DFT results

Calculations on C₃H₇O₈Yb in P1̄ with r2SCAN+rVV10 shifted to the HSE06 gap yield a refractive index n (λ → ∞) of 1.53, an electronic contribution to the dielectric constant of 2.35, a 589 nm refractive index of 1.54, an optical birefringence (λ → ∞) of 0.175, a birefringence at 589 nm of 0.183 and an Abbe's number of 77. Calculations on KLi2AgI4 in I-42m with r2SCAN shifted to the HSE06 gap + SOC yield a refractive index n (λ → ∞) of 1.92, an electronic contribution to the dielectric constant of 3.70, a 589 nm refractive index of 1.98, an optical birefringence (λ → ∞) of 0.061, a birefringence at 589 nm of 0.068 and an Abbe's number of 21. Calculations on La₂MgNiO₆ in R3̄ with r2SCAN+U shifted to the HSE06 gap yield a refractive index n (λ → ∞) of 2.36, an electronic contribution to the dielectric constant of 5.57, a 589 nm refractive index of 2.52, an optical birefringence (λ → ∞) of 0.031, a birefringence at 589 nm of 0.038 and an Abbe's number of 9.7. With r2SCAN shifted to the HSE06 gap, we obtain for La6PtO12 in R-3 a refractive index n (λ → ∞) of 2.55, an electronic contribution to the dielectric constant of 6.49, a 589 nm refractive index of 2.54, an optical birefringence (λ → ∞) of 0.223, a birefringence at 589 nm of 1.217 and a direct absorption onset at α = 1 μm⁻¹ of 1.07 eV.